DFT (PBE) predicts that the (110) surface of B2 IrAl (space group Pm-3m) (10.6 Å film) has a work function of 4.90 eV.
DFT (r2SCAN) predicts that the (100) surface of PdSi₂Ti (space group #31) (3.9 Å thin film) has a work function of 4.60 eV.
DFT (PBE) gives the (110) surface of GeCo (space group Pm-3m) (8.3 Å film) a work function of 4.61 eV.
DFT (PBEsol) predicts that the (010) surface of GaInSb₂ (space group #8) (5.7 Å thin film) has a work function of 4.37 eV.